1. NiPtSi2 (P4mm): DFT (PBE) mean density of states in a window of roughly ±0.2 eV centred on E_F 0.261 states/eV per atom, ⟨v_F⟩ 5.706 10⁵ m/s
2. InLiO6Pb2 (Pmm2): DFT (PBE) (remark: doubtful) mean density of states in a window of roughly ±0.2 eV centred on E_F 0.031 states/eV per atom
3. rock-salt CNb (Fm-3m), same cell size and shape as NbN: DFT-LDA mean density of states in a window of roughly ±0.2 eV centred on E_F 0.354 states/eV per atom
4. alpha-Sn (Fd-3m), +1.5% (001) biaxial strain, out-of-plane dimension fixed: DFT (r2SCAN) mean density of states in a window of roughly ±0.2 eV centred on E_F 0.042 states/eV per atom, E_strained − E_unstrained 4.649 meV per atom, mean in-plane normal stress in the tension-positive convention 1.345 GPa
5. IrMo3 (Pm-3n), +2.4% equibiaxial strain in (001): DFT (PBEsol) mean density of states in a window of roughly ±0.2 eV centred on E_F 1.227 states/eV per atom, E_strained − E_unstrained 30.86 meV per atom, mean in-plane normal stress in the tension-positive convention 13.00 GPa
6. Fe2NiPt (Cmmm), +3% (010) biaxial strain, out-of-plane dimension fixed: DFT (PBEsol) mean density of states in a window of roughly ±0.2 eV centred on E_F 0.690 states/eV per atom, ⟨v_F⟩ 3.985 10⁵ m/s, near-E_F spin polarization -51.21 %, maximum atom-resolved spin moment 2.778 μ_B, mean in-plane normal stress in the tension-positive convention 12.51 GPa
7. HfSnS4 (C2/m), -3.6% uniaxial strain along [001], other dimensions held: DFT-LDA mean density of states in a window of roughly ±0.2 eV centred on E_F 0.085 states/eV per atom
8. CPb2 (Imm2), at p = 4 GPa: LAK mean density of states in a window of roughly ±0.2 eV centred on E_F 0.257 states/eV per atom